Simulation summary

We ran r²SCAN+rVV10 on the reaction HF(g) → HF(surface, split or whole) on hydroxylated α-Al2O3(1-102), with 4.1 terminal OH and 4.1 bridging OH per nm², after adsorbing 3.3 HF per nm² (1.22 nm² cell) (remark: not checked against measurements; the starting surface has a lower form) and found that its average reaction energy from zero to this coverage is -2.49 eV and its average reaction energy from 1.6 per nm² to this coverage is -2.36 eV. When the reaction HCl(g) → HCl(surface, split or whole) on reconstructed hydroxylated tetragonal SrTiO$_3$(001) with SrO termination, μ2-OH bridging two Sr plus lattice OH, after adsorption of 5.0 HCl/nm² (in-plane supercell area: 1.21 nm2) is calculated with HSE06//r²SCAN+rVV10 (remark: not checked against measurements; a rebuilt layer, which a real surface needn't reach), the average reaction energy from zero to this coverage is -1.60 eV and the average reaction energy from 3.3 per nm² to this coverage is -1.39 eV.